| Formula | Symmetry | Case | Method | Remark | Result |
|---|---|---|---|---|---|
| monazite lanthanum chromate(V) | - | chlorine on the oxygen site (Cl_{O}) (site 1 of 4), 1 in 16 | r²SCAN+rVV10 | doubtful: it includes the strain energy of another functional's geometry | substitutional energy 1.54 eV |
| HfFeIr2Ni2Ga2 | P-4m2, tetragonal | - | PBEsol | - | D(E) averaged from about 0.4 eV below to about 0.4 eV above EF 0.616 states/eV per atom; DOS spin polarization near EF -41.76 %; largest local magnetic moment (spin contribution) 2.436 μB |
| CaMn2Bi2 | P21/m, monoclinic | - | optB88-vdW | not the ground state | calculated VBM–CBM gap 0.00 eV |
| Ti2V3C4 | C2/m, monoclinic | - | HSE06 | - | D(E) averaged from about 0.4 eV below to about 0.4 eV above EF 0.305 states/eV per atom |
| Rh6NiAl5 | Cmmm, orthorhombic | (010) surface plane, 12.6 Å film | SevenNet-l3i5 (machine-learned potential) | - | surface energy 1.76 J m⁻² |
| TiW | Cmme | - | PBEsol+DMFT | - | maximum PM-phase persistent d-shell moment 0.254 μB; largest instantaneous d-electron local moment 1.661 μB; ratio of the quasiparticle effective mass to the band mass 1.183 |
| Ga3Al5As7Sb | Cm, monoclinic | neutral arsenic monovacancy (V_{As}) (site 6 of 7), 32-atom cell, from the pure elements | r²SCAN | - | E_form 4.20 eV |
| Sc2CrIr5B2 | P4/mbm, tetragonal | gallium on the boron site (Ga_{B}), 1 in 8 | AM05 | doubtful: it includes the strain energy of another functional's geometry | substitutional energy 1.52 eV |
| BaIr | R-3m | (11-20) surface, 8.7 Å film | PBEsol | - | DOS spin polarization near EF -1.83 %; largest local magnetic moment (spin contribution) 0.038 μB |
| Sc3PdGa2 | P4/mmm, tetragonal | - | r²SCAN | - | second-order elastic constant C33 121.3 GPa; second-order elastic constant C44 61.26 GPa; Voigt-Reuss-Hill Poisson ratio ν_VRH 0.308; longitudinal wave speed cL in a polycrystal 5.124 km s⁻¹; polycrystalline transverse sound velocity 2.701 km s⁻¹; Debye temperature ΘD from the average sound velocity 340.5 K |
| ScNbP | Pnma, orthorhombic | (110) surface plane, 9.4 Å film | PBEsol | - | D(E) averaged from about 0.2 eV below to about 0.2 eV above EF 0.672 states/eV per atom |
| Cu2AlTeSe2 | Cmc21, orthorhombic | - | PET-MAD-S 1.6 (machine-learned potential) | - | enthalpy of formation -0.46 eV/atom |